First-principles data

| Crystal | Symmetry | Case | Method | Result |
|---|---|---|---|---|
| Hf1 Na1 S2 | #166 | - | OFR2 | density of states within about 0.2 eV of the Fermi level 0.332 states/eV per atom; mean Fermi velocity 6.058 10⁵ m/s |
| Al1 Hf2 | #194 | - | vdW-DF-cx | density of states within about 0.2 eV of the Fermi level 0.831 states/eV per atom |
| Nb1 Rh1 Zr2 | #123 | with the lattice vectors of Zr2NbAu | DFT-HSE06 | density of states within about 0.2 eV of the Fermi level 0.892 states/eV per atom; mean Fermi velocity 3.963 10⁵ m/s |
| Ti2CuAg3 | P-6m2 | +1.5% biaxial strain in the (11-20) plane | HSE03 | density of states within about 0.2 eV of the Fermi level 0.641 states/eV per atom; energy relative to the unstrained cell 4.116 meV/atom; mean in-plane stress, positive in tension 2.546 GPa |